At the r²SCAN-D4//ωB97X-D3(BJ) level, the gas-phase ligand exchange Rh(Me-amd)(CO)2 + AlCl3 → RhCl(CO)2 + Al(Me-amd)Cl2 (Me-amd: N,N'-dimethylacetamidinate) (remark: not checked against measurements) shows a 298 K enthalpy of the transition structure for elementary step 1 of 2 on the singlet PES relative to infinitely separated reactants of -140.5 kJ/mol. At the r²SCAN-D4//ωB97X-D3(BJ) level, the gas-phase ligand exchange Ir(acac)(cod) + AlCl3 → Ir(cod)Cl + Al(acac)Cl2 (acac: acetylacetonate, cod: 1,5-cyclooctadiene) (remark: not checked against measurements; a lower saddle may exist) shows a 298 K enthalpy of the transition structure for elementary step 2 of 2 on the singlet PES relative to infinitely separated reactants of -129.9 kJ/mol. According to CCSD(T)//ωB97X-D3(BJ), the gas-phase protolysis SiBr(NH2)3 + NH3 → Si(NH2)4 + HBr (remark: the same calculation in ωB97M-V missed its lab check on activation energies; its basis overbinds saddles with such heavy atoms, so the barrier is probably too low) has a 298 K enthalpy of the transition structure for elementary step 1 of 2 on the singlet PES relative to infinitely separated reactants of 51.2 kJ/mol. At the r²SCAN-D4//ωB97X-D3(BJ) level, the vapor-phase addition of SiH2Cl2 to the tantalum complex Ta((CH3)3CN)(N(CH3)2)3 to form Ta(SiH2ClNC(CH3)3)(N(CH3)2)3Cl (remark: not checked against measurements) shows a 298 K enthalpy of the transition structure for elementary step 1 of 2 on the singlet PES relative to infinitely separated reactants of -2.8 kJ/mol. At the PBE0-D3(BJ)//ωB97X-D3(BJ) level, the gas-phase ligand exchange Rh(acac)(cod) + AlI3 → Rh(cod)I + Al(acac)I2 (acac: acetylacetonate, cod: 1,5-cyclooctadiene) (remark: not checked against measurements; a far lower saddle may exist) shows a 298 K enthalpy of the transition structure for elementary step 1 of 2 on the singlet PES relative to infinitely separated reactants of -42.2 kJ/mol. According to CCSD(T)//ωB97X-D3(BJ), the gas-phase protolysis Ta(OH)3Br2 + H2O → Ta(OH)4Br + HBr (remark: the same calculation in ωB97M-V missed its lab check on activation energies; its basis overbinds saddles with such heavy atoms, so the barrier is probably too low) has a 298 K enthalpy of the transition structure for elementary step 2 of 2 on the singlet PES relative to infinitely separated reactants of -16.1 kJ/mol. According to PW6B95-D3(BJ)//ωB97X-D3(BJ), Ru(CH2CHCH2)2(cod)(g) + AlCl3(g) → Ru(CH2CHCH2)(cod)Cl(g) + Al(CH2CHCH2)Cl2(g) (cod: 1,5-cyclooctadiene) (remark: not checked against measurements) has a 298 K enthalpy of the transition structure for elementary step 1 of 2 on the singlet PES relative to infinitely separated reactants of 3.6 kJ/mol. At the PW6B95-D3(BJ)//ωB97X-D3(BJ) level, the gas-phase ligand exchange Ir(acac)(CO)2 + AlH(CH3)2 → IrH(CO)2 + Al(acac)(CH3)2 (acac: acetylacetonate) (remark: not checked against measurements; a lower saddle may exist) shows a 298 K enthalpy of the transition structure for elementary step 1 of 2 on the singlet PES relative to infinitely separated reactants of -56.2 kJ/mol. At the r²SCAN-D4//ωB97X-D3(BJ) level, the gas-phase ligand exchange Mo(CH2CHCH2)Cp(CO)2 + AlI3 → MoCpI(CO)2 + Al(CH2CHCH2)I2 (remark: not checked against measurements) shows a 298 K enthalpy of the transition structure for elementary step 1 of 2 on the singlet PES relative to infinitely separated reactants of 45.1 kJ/mol. At the PW6B95-D3(BJ)//ωB97X-D3(BJ) level, the bimolecular gas-phase exchange HfI4 + TiCl4 → HfClI3 + TiCl3I (remark: not checked against measurements; a lower saddle may exist) shows a 298 K enthalpy of the transition structure for elementary step 1 of 2 on the singlet PES relative to infinitely separated reactants of -20.7 kJ/mol. According to PBE0-D3(BJ)//ωB97X-D3(BJ), the gas-phase ligand exchange SnCl2 + Al(C2H5)3 → Sn(C2H5)Cl + Al(C2H5)2Cl (remark: not checked against measurements) has a 298 K enthalpy of the transition structure for elementary step 2 of 2 on the singlet PES relative to infinitely separated reactants of -72.4 kJ/mol. At the ωB97M-V//ωB97X-D3(BJ) level, the gas-phase ligand exchange Ir(Me-amd)(CO)2 + Si2H6 → IrH(CO)2 + CH3NC(CH3)N(CH3)SiH2SiH3 (Me-amd: N,N'-dimethylacetamidinate) (remark: not checked against measurements) shows a 298 K enthalpy of the transition structure for elementary step 1 of 2 on the singlet PES relative to infinitely separated reactants of 30.6 kJ/mol. According to PW6B95-D3(BJ)//ωB97X-D3(BJ), the gas-phase protolysis Pt(MeCp)(CH3)2Cl + HCl → Pt(MeCp)(CH3)Cl2 + CH4 (remark: the same calculation in ωB97M-V missed its lab check on activation energies; a run didn't converge) has a 298 K enthalpy of the transition structure for elementary step 1 of 2 on the singlet PES relative to infinitely separated reactants of 119.1 kJ/mol. According to r²SCAN-D4//ωB97X-D3(BJ), the gas-phase reaction Hf(N(CH3)2)3Cp + Si(NH2)4 → Hf(N(CH3)2)2(NH2)Cp + Si(NH2)3(N(CH3)2) (second reactant: a molecular model of an amino group; surface modeled: silicon nitride) (remark: not checked against measurements; DFT didn't confirm the whole path) has a 298 K enthalpy of the transition structure for elementary step 1 of 2 on the singlet PES relative to infinitely separated reactants of 0.9 kJ/mol. According to PW6B95-D3(BJ)//ωB97X-D3(BJ), the gas-phase silylation Rh(hfac)(CO)2 + SiHCl3 → Rh(SiCl3)(CO)2 + Hhfac (Hhfac: hexafluoroacetylacetone (enol), hfac: hexafluoroacetylacetonate) (remark: not checked against measurements) has a 298 K enthalpy of the transition structure for elementary step 2 of 2 on the singlet PES relative to infinitely separated reactants of 94.2 kJ/mol. According to PW6B95-D3(BJ)//ωB97X-D3(BJ), the gas-phase ligand exchange Rh(acac)(cod) + BCl3 → Rh(cod)Cl + BCl2OC(CH3)(CHC(CH3)(O)) (acac: acetylacetonate, cod: 1,5-cyclooctadiene) (remark: not checked against measurements) has a 298 K enthalpy of the transition structure for elementary step 2 of 2 on the singlet PES relative to infinitely separated reactants of -38.2 kJ/mol. According to PBE0-D3(BJ)//ωB97X-D3(BJ), the gas-phase silylation Pt(CH3)2(cod) + SiHCl3 → Pt(SiCl3)(CH3)(cod) + CH4 (cod: 1,5-cyclooctadiene) (remark: not checked against measurements) has a 298 K enthalpy of the transition structure for elementary step 1 of 2 on the singlet PES relative to infinitely separated reactants of 48.6 kJ/mol. According to ωB97M-V//ωB97X-D3(BJ), the gas-phase insertion NbF5 + GeH2 → Nb(GeH2F)F4 (remark: this method missed its lab check on activation energies) has a 298 K enthalpy of the transition structure for elementary step 2 of 2 on the singlet PES relative to infinitely separated reactants of -64.7 kJ/mol. At the PW6B95-D3(BJ)//ωB97X-D3(BJ) level, the gas-phase activation of CH4 by Ir(Me-amd)(CO) to give the oxidative addition product IrH(Me-amd)(CH3)(CO) (Me-amd: N,N'-dimethylacetamidinate) (remark: the same calculation in ωB97M-V missed its lab check on activation energies) shows a 298 K enthalpy of the transition structure for elementary step 2 of 2 on the singlet PES relative to infinitely separated reactants of -59.2 kJ/mol. At the PW6B95-D3(BJ)//ωB97X-D3(BJ) (ωB97X-V for some structures) level, the vapor-phase oxidative addition (OA) step NiCl2 + N2H4 → Ni(NH2)2Cl2 (remark: the same calculation in ωB97M-V missed its lab check on activation energies; spin-contaminated; part of the path wasn't followed, so the barrier may be higher) shows an enthalpy change from the separated reactants to the singlet activated complex at 298 K of 130.6 kJ/mol. According to r²SCAN-D4//ωB97X-D3(BJ), the gas-phase oxidative addition Rh(EtCp) + PH3 → RhH(EtCp)(PH2) (remark: the same calculation in ωB97M-V missed its lab check on activation energies) has an enthalpy change from the isolated reactants to the transition state of step 2 of 2 on the S = 1 surface at 298 K of -169.1 kJ/mol. At the ωB97M-V//ωB97X-D3(BJ) level, the gas-phase protolysis Ru(C2H5)Cp(CO)2 + CH3OH → Ru(CH3O)Cp(CO)2 + C2H6 (remark: this method missed its lab check on activation energies; part of the path wasn't followed, so the barrier may be higher) shows a 298 K enthalpy of the transition structure for elementary step 2 of 2 on the singlet PES relative to infinitely separated reactants of 67.4 kJ/mol. According to PW6B95-D3(BJ)//ωB97X-D3(BJ), the gas-phase ligand exchange Ir(acac)(CO)2 + TiCl4 → IrCl(CO)2 + Ti(acac)Cl3 (acac: acetylacetonate) (remark: not checked against measurements) has a 298 K enthalpy of the transition structure for elementary step 2 of 2 on the singlet PES relative to infinitely separated reactants of -46.3 kJ/mol. At the r²SCAN-D4//ωB97X-D3(BJ) level, the homogeneous gas-phase protolytic reaction between PtF6 and CH3CH2OH producing Pt(CH3CH2O)F5 and HF (remark: the same calculation in ωB97M-V missed its lab check on activation energies; strong spin-orbit coupling is left out) shows an enthalpy change from the isolated reactants to the transition state of step 1 of 2 on the S = 1 surface at 298 K of -13.3 kJ/mol. At the r²SCAN-D4//ωB97X-D3(BJ) level, the gas-phase ligand exchange Cu(hfac)(cod) + AlH3 → CuH(cod) + AlH2(hfac) (cod: 1,5-cyclooctadiene, hfac: hexafluoroacetylacetonate) (remark: not checked against measurements) shows a 298 K enthalpy of the transition structure for elementary step 2 of 2 on the singlet PES relative to infinitely separated reactants of -119.0 kJ/mol. According to PW6B95-D3(BJ)//ωB97X-D3(BJ), the bimolecular gas-phase exchange RhCl3 + Ga(CH3)3 → Rh(CH3)Cl2 + Ga(CH3)2Cl (remark: not checked against measurements; a ground state's spin is unsure) has a 298 K enthalpy of the transition structure for elementary step 2 of 2 on the singlet PES relative to infinitely separated reactants of -113.8 kJ/mol. At the PBE0-D3(BJ)//ωB97X-D3(BJ) level, the gas-phase silylation Rh(EtCp)(cod) + SiH4 → Rh(SiH3)(cod) + EtCpH (EtCpH: 1-ethylcyclopentadiene, cod: 1,5-cyclooctadiene) (remark: not checked against measurements; part of the path wasn't followed, so the barrier may be higher; a lower saddle may exist) shows a 298 K enthalpy of the transition structure for elementary step 1 of 2 on the singlet PES relative to infinitely separated reactants of 110.9 kJ/mol. According to PBE0-D3(BJ)//ωB97X-D3(BJ), the gas-phase oxidative addition RhCl3 + Si2H6 → Rh(SiH3)2Cl3 (remark: the same calculation in ωB97M-V missed its lab check on activation energies; a ground state's spin is unsure; one step's saddle wasn't found in DFT) has an enthalpy change from the isolated reactants to the transition state of step 2 of 2 on the S = 1 surface at 298 K of -99.5 kJ/mol. At the ωB97M-V//ωB97X-D3(BJ) level, the gas-phase reaction Ru(EtCp)(dmpd) + SiH(NH2)3 → RuH(EtCp) + Si(NH2)3(CH(C(CH2)(CH3))2) (second reactant: a molecular model of a hydride on nitride; surface modeled: silicon nitride; dmpd: 2,4-dimethylpentadienyl) (remark: not checked against measurements; DFT didn't confirm the whole path; the saddle lies below the separated products; part of the path wasn't followed, so the barrier may be higher) shows an enthalpy change from the separated reactants to the singlet activated complex at 298 K of 116.2 kJ/mol. According to r²SCAN-D4//ωB97X-D3(BJ), the gas-phase oxidative addition Rh(EtCp) + H2S → RhH(EtCp)(SH) (remark: the same calculation in ωB97M-V missed its lab check on activation energies) has an enthalpy change from the isolated reactants to the transition state of step 1 of 2 on the S = 1 surface at 298 K of -120.6 kJ/mol. According to ωB97M-V//ωB97X-D3(BJ), the bimolecular gas-phase exchange HfF4 + BCl3 → HfClF3 + BCl2F (remark: not checked against measurements) has a 298 K enthalpy of the transition structure for elementary step 2 of 2 on the singlet PES relative to infinitely separated reactants of -45.0 kJ/mol. According to r²SCAN-D4//ωB97X-D3(BJ), the bimolecular gas-phase exchange B(CH2CH3)2(CH3) + Zn(C2H5)2 → B(CH2CH3)3 + Zn(C2H5)(CH3) (remark: not checked against measurements) has a 298 K enthalpy of the transition structure for elementary step 1 of 2 on the singlet PES relative to infinitely separated reactants of 8.7 kJ/mol.